Simulation summary

compound  case  theory  remark  result
m-ZrO2(010) with TiN(001) top and bottom electrodes and 5.5 additional O atoms per nm²  O atom (bonded to 1 Ti at 1.95 Å and 2 Zr at 1.99 to 2.49 Å; 2.8 Å from the defect's centre; 2.0 Å into the monoclinic ZrO2(010) from the electrode's outer plane) at F on N's site (in the electrode's outer plane) in a stack  LAK ΔSCF on r2SCAN geometries  atoms' shifts narrowly missed their lab check; one small model of the interface  change in the same atom's O 1s binding energy on introducing the defect -0.32 eV
amorphous In-Zn-O with In:Zn = 1:2  O atom (neighbours Zn at 1.96 Å (which has 4 O), Zn at 1.98 Å (4 O), In at 2.14 Å (5 O), In at 2.46 Å (5 O); 3.73 Å from the defect) at an O vacancy (charge +2; the missing O was bonded to 5 Zn; nearest metals Zn at 2.0 Å, Zn at 2.1 Å, Zn at 2.1 Å, Zn at 2.5 Å and Zn at 2.5 Å)  HSE06 ΔSCF on r2SCAN geometries  not checked against measurements; a learned potential made the glass; includes a lasting rearrangement of the glass; without the cell's charged background, about 0.2 eV higher per unit of positive charge  O 1s core-level binding energy shift relative to the O average in the defect-free film -0.04 eV
a-In2O3  O atom (of a hydroxyl; neighbours In at 2.15 Å (which has 6 O), In at 2.25 Å (6 O), In at 2.27 Å (6 O); H at 0.992 Å; 0.99 Å from the defect) at interstitial H (charge +1; as a hydroxyl; nearest metals In at 2.6 Å, In at 2.6 Å, In at 2.6 Å, In at 2.7 Å and In at 2.8 Å)  r2SCAN ΔSCF  a learned potential made the glass; without the cell's charged background, about 0.2 eV higher per unit of positive charge  O 1s core-level binding energy shift relative to the O average in the defect-free film 1.90 eV
a-Al2O3 on a-SiO2  added O atom (bonded to 1 Si at 1.61 Å and 1 Al at 1.75 Å with an angle of 133°; 0.4 Å into the amorphous SiO2 from the interface) at interstitial O (charge 0; 0.4 Å into the amorphous SiO2 from the interface) in a stack  HSE06 ΔSCF  atoms' shifts narrowly missed their lab check; one small model of the interface; includes a wider rearrangement of the stack; atoms move off their sites; a lower structure may be missing; includes this model's interface dipole  O 1s CLS vs. mean BE inside defect-free a-Al2O3 -0.26 eV
a-Al2O3 on a-In3GaZn2O8  O atom (bonded to 1 S at 1.61 Å, 1 Al at 1.93 Å and 1 In at 2.35 Å; bonded to the added S; 1.8 Å into the amorphous In3GaZn2O8 from the interface) at an O vacancy with added S (charge +6; 1.1 Å into the amorphous In3GaZn2O8 from the interface) in a stack  PBEsol ΔSCF on HSE06 geometries  atoms' shifts narrowly missed their lab check; one small model of the interface; includes a wider rearrangement of the stack; an unsure alignment; atoms move off their sites; the passivant doesn't stay bonded at the defect  change in the same atom's O 1s binding energy on introducing the defect 4.38 eV; initial-state O 1s binding energy shift relative to the same atom in the defect-free structure 4.52 eV; ΔE_B^final(O 1s), screening term only, vs. the same atom without the defect -0.14 eV
a-Al2O3 on a-InGaZn4O7  O atom (bonded to 1 O at 1.45 Å, 1 Zn at 2.06 Å and 2 In at 2.24 to 2.27 Å; 3.5 Å from the defect's centre; 5.2 Å into the amorphous InGaZn4O7 from the interface) at interstitial O (charge 0; 2.5 Å into the amorphous InGaZn4O7 from the interface) in a stack  r2SCAN ΔSCF on HSE06 geometries  atoms' shifts narrowly missed their lab check; one small model of the interface; includes a wider rearrangement of the stack; atoms move off their sites  O 1s CLS vs. mean BE inside defect-free a-InGaZn4O7 2.35 eV
amorphous In-Ga-O with In:Ga = 3:1  O atom (neighbours In at 2.06 Å (which has 6 O), In at 2.11 Å (6 O), In at 2.13 Å (6 O); 3.42 Å from the defect) at an O vacancy with one H 2.3 Å away (charge -1; as H on metal; the missing O was bonded to 3 In; the metals nearest to the vacant site are In at 1.3 Å, In at 2.0 Å, In at 2.5 Å, In at 3.7 Å and In at 3.8 Å)  r2SCAN ΔSCF  not checked against measurements; a learned potential made the glass; the structure isn't a minimum in HSE06; it may ionize in a larger cell; metals trap two of the electrons, and in HSE06 such forms are almost never as stable as charge +1; without the cell's charged background, about 0.2 eV higher per unit of positive charge  O 1s core-level binding energy shift relative to the O average in the defect-free film -0.72 eV
amorphous HfO2 on amorphous SiO2  O atom (bonded to 1 Si at 1.64 Å and 2 Hf at 2.26 to 2.33 Å; 2.6 Å from the defect's centre; 1.0 Å into the amorphous HfO2 from the interface) at interstitial H (charge -1; 1.5 Å into the amorphous SiO2 from the interface) in a stack  HSE06 ΔSCF  atoms' shifts narrowly missed their lab check; one small model of the interface  O 1s CLS vs. mean BE inside defect-free a-HfO2 0.10 eV
SiO2 on Si(110)  added O atom (bonded to 2 Si at 1.61 to 1.62 Å with an angle of 160°; 7.9 Å into the Si from the interface) at interstitial O (charge 0; 7.9 Å into the Si from the interface) in a stack  r2SCAN ΔSCF on HSE06 geometries  atoms' shifts narrowly missed their lab check; one small model of the interface; includes this model's interface dipole  O 1s CLS vs. mean BE inside defect-free a-SiO2 -1.69 eV
amorphous In-Ga-Zn oxide (In:Ga:Zn = 3:2:1)  O atom (of a hydroxyl; neighbours Ga at 1.92 Å (which has 4 O), In at 2.17 Å (6 O), In at 2.46 Å (6 O); H at 0.998 Å; 1.0 Å from the defect) at interstitial H (charge +1; as a hydroxyl; nearest metals Ga at 2.5 Å, In at 2.6 Å, Ga at 2.6 Å, In at 2.7 Å and In at 2.8 Å)  HSE06 ΔSCF on r2SCAN geometries  a learned potential made the glass; without the cell's charged background, about 0.2 eV higher per unit of positive charge  O 1s core-level binding energy shift relative to the O average in the defect-free film 1.46 eV
amorphous In-Ga-O with In:Ga = 1:2  O atom (of a hydroxyl; neighbours Ga at 1.97 Å (which has 4 O), Ga at 1.98 Å (5 O), In at 2.42 Å (6 O); H at 0.998 Å; 1.0 Å from the defect) at interstitial H (charge -1; as a hydroxyl; nearest metals Ga at 2.3 Å, Ga at 2.5 Å, Ga at 2.5 Å, Ga at 2.6 Å and In at 3.0 Å)  r2SCAN ΔSCF  a learned potential made the glass; metals trap two of the electrons, and in HSE06 such forms are almost never as stable as charge +1; includes a lasting rearrangement of the glass; without the cell's charged background, about 0.2 eV higher per unit of positive charge  O 1s core-level binding energy shift relative to the O average in the defect-free film 2.13 eV
amorphous HfO2 on amorphous InGa3Zn2O8  O atom (bonded to 1 Zn at 2.02 Å, 1 Ga at 2.13 Å and 2 In at 2.14 to 2.25 Å; 5.0 Å from the defect's centre; 2.4 Å into the amorphous InGa3Zn2O8 from the interface) at an O vacancy (charge 0; 2.0 Å into the amorphous HfO2 from the interface) in a stack  r2SCAN ΔSCF on HSE06 geometries  atoms' shifts narrowly missed their lab check; one small model of the interface; this charge may be bound only by the small cell  O 1s CLS vs. mean BE inside defect-free a-InGa3Zn2O8 -0.84 eV
TiO2(101) (anatase, clean surface)  O atom (bonded to H and O, and to Ti of the surface; donating an H bond to O) of intact adsorbed H2O2, areal coverage of 0.86 per square nanometer  PBEsol ΔSCF on r2SCAN+rVV10 geometries  not checked against measurements; less sure, as electrons probably drifted into a level that the hole pulls down  chemical shift ΔE_b of the O 1s photoelectron line, referred to O attached to H and a second O in gas-phase H2O2 -1.13 eV
amorphous Al2O3 on amorphous InGaZnO4  O atom (bonded to 1 H at 0.97 Å, 1 Ga at 1.85 Å and 1 Zn at 1.94 Å; bonded to the added H; 1.5 Å into the amorphous InGaZnO4 from the interface) at Sn on Ga's site with added H (charge +2; 2.0 Å into the amorphous InGaZnO4 from the interface) in a stack  HSE06 ΔSCF  atoms' shifts narrowly missed their lab check; one small model of the interface; includes a wider rearrangement of the stack  change in the same atom's O 1s binding energy on introducing the defect 2.61 eV
cubic Y2O3  (Ge_Y–Ge_Y) defect complex, charge 0, on the Y site with 6 O at 2.25 to 2.33 Å and the Y site with 6 O at 2.28 Å, atom: O with 1 Ge at 1.77 Å and 2 Y at 2.38 to 2.47 Å, 1.8 Å from the defect  r2SCAN ΔSCF  such values missed their lab check  O 1s core-level shift (CLS) referenced to the ideal bulk crystal 0.47 eV; initial-state term of ΔE_B(O 1s) (defective minus perfect crystal) 0.49 eV; final-state contribution to the O 1s core-level shift relative to the perfect crystal -0.02 eV
amorphous In-Ga-O with In:Ga = 1:5  O atom (neighbours Ga at 1.86 Å (which has 4 O), Ga at 1.87 Å (4 O), In at 2.17 Å (6 O)), defect-free, melt-quenched sample 8  LAK ΔSCF on r2SCAN geometries  not checked against measurements; a learned potential made the glass  O 1s core-level binding energy shift relative to the O average in the defect-free film -0.35 eV
non-crystalline In–Ga–Zn oxide with [In]:[Ga]:[Zn] = 1:3:2  O atom (neighbours Ga at 1.90 Å (which has 4 O), Zn at 2.10 Å (4 O), In at 2.22 Å (5 O), In at 2.26 Å (6 O); 2.76 Å from the defect) at an O vacancy (charge +2; the missing O was bonded to 2 In, 1 Ga and 1 Zn; nearest metals Zn at 2.2 Å, In at 2.3 Å, In at 2.3 Å, Ga at 2.9 Å and Ga at 3.2 Å)  LAK ΔSCF on r2SCAN geometries  not checked against measurements; a learned potential made the glass; without the cell's charged background, about 0.2 eV higher per unit of positive charge  O 1s core-level binding energy shift relative to the O average in the defect-free film 0.09 eV
a-HfO2 with OH coverage of 6.7 nm⁻²  O atom (in a molecule with no bond to the surface; bonded to H and S; donating an H bond to O) of intact adsorbed MeSO3H, areal coverage of 0.84 per square nanometer  PBEsol ΔSCF on r2SCAN+rVV10 geometries  not checked against measurements; one small patch, and a learned potential made the glass; at best metastable, as a reacted form is lower  core-level O 1s binding-energy shift (relative to O bonded to H and S in gaseous MeSO3H) -2.66 eV
metal-insulator-metal stack of amorphous HfO2 and amorphous SiO2 with TiN(001) electrodes (oxygen excess of 1.7 nm⁻²)  O atom (bonded to 2 Hf at 2.05 to 2.14 Å and 1 Ti at 2.06 Å; 2.8 Å from the defect's centre; 2.1 Å into the amorphous HfO2 from the electrode's outer plane) at an N vacancy (in the electrode's outer plane against the amorphous HfO2) in a stack  LAK ΔSCF on r2SCAN geometries  atoms' shifts narrowly missed their lab check; one small model of the interface; the stack has a lower, rebuilt form  change in the same atom's O 1s binding energy on introducing the defect 0.11 eV
alpha-Al2O3  (Ca_Al–La_Al) defect complex, charge -1, atom: O with 2 Al at 1.78 to 1.89 Å, 1 La at 2.12 Å and 1 Ca at 2.24 Å, 2.1 Å from the defect  PBEsol ΔSCF on r2SCAN geometries  such values missed their lab check  O 1s core-level shift (CLS) referenced to the ideal bulk crystal -1.55 eV
SiO2/4H-SiC(11-20)  O atom (bonded to 2 Si at 1.62 to 1.65 Å with an angle of 118°; 4.5 Å from the defect's centre; 0.5 Å into the amorphous SiO2 from the interface) at an O vacancy (charge 0; 1.7 Å into the amorphous SiO2 from the interface) in a stack  PBEsol ΔSCF on HSE06 geometries  atoms' shifts narrowly missed their lab check; one small model of the interface  O 1s CLS vs. mean BE inside defect-free a-SiO2 -0.75 eV; oxygen 1s chemical shift excluding final-state screening, referred to the average photoemission line inside the amorphous SiO2 film without the defect 0.05 eV; final-state shift ΔE_FS(O 1s) vs. the mean line inside a-SiO2 without the defect -0.80 eV
amorphous In-Ga-O with In:Ga = 2:1  O atom (neighbours In at 2.11 Å (which has 6 O), In at 2.13 Å (5 O), In at 2.23 Å (5 O), In at 2.25 Å (6 O)), defect-free, melt-quenched sample 5  r2SCAN ΔSCF  not checked against measurements; a learned potential made the glass  O 1s core-level binding energy shift relative to the O average in the defect-free film -0.01 eV
a-Al2O3/bixbyite In2O3(001)  O atom (bonded to 1 H at 0.97 Å and 2 Al at 1.83 to 1.90 Å; bonded to the added H; 1.7 Å into the amorphous Al2O3 from the interface) at W on In's site with added H (charge +4; at the interface) in a stack  r2SCAN ΔSCF on HSE06 geometries  atoms' shifts narrowly missed their lab check; one small model of the interface; includes a wider rearrangement of the stack; includes this model's interface dipole  core-level O 1s binding-energy shift (relative to the mean line inside the bixbyite In2O3 without the defect) 3.91 eV
Al0.25Ga0.75N(0001)–Al2O3 interface structure  O atom (bonded to 3 Al at 1.78 to 1.90 Å; 2.3 Å from the defect's centre; 3.3 Å into the amorphous Al2O3 from the interface at the N face (000-1) of Al0.25Ga0.75N) at an O vacancy (charge 0; 1.7 Å into the amorphous Al2O3 from the interface at the N face (000-1) of Al0.25Ga0.75N) in a stack  PBEsol ΔSCF on HSE06 geometries  atoms' shifts narrowly missed their lab check; one small model of the interface; the glass has partly ordered; atoms move off their sites; a bond of the stack has broken  O 1s CLS vs. mean BE inside defect-free a-Al2O3 0.34 eV; oxygen 1s chemical shift excluding final-state screening, referred to the average photoemission line inside the amorphous Al2O3 film without the defect 0.34 eV; final-state shift ΔE_FS(O 1s) vs. the mean line inside a-Al2O3 without the defect 0.00 eV
non-crystalline In–Ga–Zn oxide with [In]:[Ga]:[Zn] = 2:3:1  O atom (of a hydroxyl; neighbours Ga at 1.89 Å (which has 4 O), In at 2.14 Å (4 O); H at 0.990 Å; 0.99 Å from the defect) at an O vacancy holding two H (charge +2; as one H on metal and a hydroxyl; the missing O was bonded to 1 In and 2 Ga; nearest metals Ga at 1.8 Å, In at 2.2 Å, Ga at 2.5 Å, Ga at 3.4 Å and Ga at 3.8 Å)  HSE06 ΔSCF on r2SCAN geometries  a learned potential made the glass; without the cell's charged background, about 0.2 eV higher per unit of positive charge  O 1s core-level binding energy shift relative to the O average in the defect-free film 1.51 eV
amorphous SiO2 on amorphous InGaZnO4 (model 2)  O atom (bonded to 1 Si at 1.67 Å, 1 Zn at 1.89 Å and 1 In at 2.08 Å; 2.6 Å from the defect's centre; 0.5 Å into the amorphous SiO2 from the interface) at an O vacancy with added 2 F (charge 0; 1.8 Å into the amorphous SiO2 from the interface) in a stack  HSE06 ΔSCF  atoms' shifts narrowly missed their lab check; one small model of the interface  change in the same atom's O 1s binding energy on introducing the defect -0.50 eV
hydroxylated α-cristobalite SiO2(101) (single silanols, 4.9 OH/nm²)  O atom (in C4H13N2OV; bonded to H and V; accepting 2 H bonds from O) of the adsorbed product of the step O-V(NMe2)3* + H2O → O-V(NMe2)2(OH)* + HNMe2 (earlier: V(NMe2)4 binds at O-H and loses NMe2 as HNMe2), areal coverage of 0.61 per square nanometer  PBEsol ΔSCF on r2SCAN+rVV10 geometries  not checked against measurements; the product may have lower forms  shift in O 1s core ionisation energy relative to oxygen attached to 2 H in H2O gas -2.05 eV
Si4O5N2 on Si(001)  O atom (bonded to 2 Si at 1.61 to 1.63 Å with an angle of 158°; 2.5 Å from the defect's centre; 0.6 Å into the amorphous Si4O5N2 from the interface) at a regular Si-Si bond with added F (charge +1; 0.9 Å into the Si from the interface) in a stack  r2SCAN ΔSCF on HSE06 geometries  atoms' shifts narrowly missed their lab check; one small model of the interface  O 1s CLS vs. mean BE inside defect-free a-Si4O5N2 -0.08 eV
Al2O3 on GaN(0001)  O atom (bonded to 4 Ga at 1.97 to 2.14 Å; 0.2 Å from the defect's centre; 1.6 Å into the GaN from the interface at the Ga face (0001) of GaN) at an N vacancy (charge +3; 1.5 Å into the GaN from the interface at the Ga face (0001) of GaN) in a stack  r2SCAN ΔSCF on HSE06 geometries  atoms' shifts narrowly missed their lab check; one small model of the interface; the glass has partly ordered; includes a wider rearrangement of the stack; atoms move off their sites  change in the same atom's O 1s binding energy on introducing the defect 1.15 eV
bare InP(110)  O atom (bonded to H and O, and to In of the surface) of intact adsorbed H2O2, coverage 0.68 per nm²  r2SCAN ΔSCF on r2SCAN+rVV10 geometries  not checked against measurements; at best metastable, as a reacted form is lower; less sure, as electrons probably drifted into a level that the hole pulls down  chemical shift ΔE_b of the O 1s photoelectron line, referred to O attached to H and a second O in gas-phase H2O2 -2.21 eV; O 1s final-state shift referenced to the O bonded to O and H in H2O2(g) -3.36 eV
a-ZrO2 on a-Al2O3  O atom (bonded to 1 H at 0.97 Å and 3 Zr at 2.18 to 2.31 Å; bonded to the added H; 4.0 Å into the amorphous ZrO2 from the interface) at interstitial H (charge +1; 4.1 Å into the amorphous ZrO2 from the interface) in a stack  PBEsol ΔSCF on HSE06 geometries  atoms' shifts narrowly missed their lab check; one small model of the interface  O 1s CLS vs. mean BE inside defect-free a-ZrO2 1.92 eV; oxygen 1s chemical shift excluding final-state screening, referred to the average photoemission line inside the amorphous ZrO2 film without the defect 1.05 eV; final-state shift ΔE_FS(O 1s) vs. the mean line inside a-ZrO2 without the defect 0.87 eV
amorphous HfO2 on amorphous InGaZn4O7  O atom (bonded to 1 H at 1.00 Å, 2 Zn at 2.04 to 2.05 Å and 1 In at 2.14 Å; bonded to the added H; 2.2 Å into the amorphous InGaZn4O7 from the interface) at an O vacancy with added 2 H (charge +4; 2.0 Å into the amorphous InGaZn4O7 from the interface) in a stack  PBEsol ΔSCF on HSE06 geometries  atoms' shifts narrowly missed their lab check; one small model of the interface; includes a wider rearrangement of the stack; the passivant doesn't stay bonded at the defect  O 1s CLS vs. mean BE inside defect-free a-InGaZn4O7 1.79 eV; oxygen 1s chemical shift excluding final-state screening, referred to the average photoemission line inside the amorphous InGaZn4O7 film without the defect 1.22 eV; final-state shift ΔE_FS(O 1s) vs. the mean line inside a-InGaZn4O7 without the defect 0.57 eV